compound & symmetry & case & functional & remark & overall reaction energy per atom removed [eV] \\
\hline
AgCl bulk phase & Fm-3m & etch reaction AgCl(s) + DME(g) → AgCl(DME)(g) (DME = 1,2-dimethoxyethane) & ωB97M-V//r2SCAN+rVV10 & only r2SCAN+rVV10 has a lab check's verdict & 1.28 \\
MnCl$_2$ bulk phase & R-3m & etch reaction MnCl2(s) + 2 NH3(g) → Mn(NH2)2(g) + 2 HCl(g) & RPBE//r2SCAN+rVV10 & only r2SCAN+rVV10 has a lab check's verdict & 3.45 \\
CuCl bulk phase & F-43m & etch reaction CuCl(s) + 2 PEt3(g) → CuCl(PEt3)2(g) & ωB97M-V//r2SCAN+rVV10 & only r2SCAN+rVV10 has a lab check's verdict & -0.83 \\
MgCl$_2$ bulk phase & R-3m & etch reaction MgCl2(s) + PF3(g) → MgCl2(PF3)(g) & ωB97M-V//r2SCAN+rVV10 & only r2SCAN+rVV10 has a lab check's verdict & 2.46 \\